{"compound": "SrSnS2 (010) surface", "space_group": "Cm", "system": "8.8 Å thin film", "method": "DFT (r2SCAN)", "ionization energy [eV]": 3.68}
{"compound": "K2AuAgO4 (010) surface", "space_group": "Amm2", "system": "10.7 Å thin film", "method": "vdW-DF3-opt2", "ionization energy [eV]": 4.13}
{"compound": "imiterite (Ag2HgS2)", "space_group": "P21/c", "system": "(010) facet, 11.8 Å thin film", "method": "DFT (PBEsol)", "ionization energy [eV]": 5.31}
{"compound": "NaBGeO4 (100) surface", "space_group": "I-4", "system": "12.1 Å thin film", "method": "hybrid DFT (HSE06)", "ionization energy [eV]": 7.57}
{"compound": "HfPt2S3Se3", "system": "N substituting for S (site 2 of 3) in a sheet, 1 out of 9", "method": "TM", "remark": "doubtful", "ionization energy [eV]": 5.58}
{"compound": "VPt3S4Se4", "system": "nanosheet", "method": "r²SCAN+rVV10", "remark": "doubtful", "ionization energy [eV]": 5.69}
{"compound": "LiMgCl2Br (100) surface", "space_group": "P21/m", "system": "12.5 Å thin film", "method": "r²SCAN+rVV10", "ionization energy [eV]": 7.51}
{"compound": "BaMnAs2O8 (100) surface", "space_group": "C2/m", "system": "8.1 Å thin film", "method": "DFT (r2SCAN)", "remark": "not the ground state", "ionization energy [eV]": 6.95}
{"compound": "B4PAs2Sb", "space_group": "Cm", "system": "(010) surface, 3.4 Å film", "method": "hybrid DFT (HSE06)", "ionization energy [eV]": 5.87}
{"compound": "HgSnSe (11-20) surface", "space_group": "P3m1", "system": "6.2 Å thin film", "method": "DFT (PBEsol)", "ionization energy [eV]": 4.23}
{"compound": "KBiSe2 (11-20) surface", "space_group": "R3m", "system": "6.3 Å thin film", "method": "HLE16", "ionization energy [eV]": 5.37}
{"compound": "AgHS", "space_group": "Aem2", "system": "nanosheet, 1L", "method": "HISS", "ionization energy [eV]": 6.41}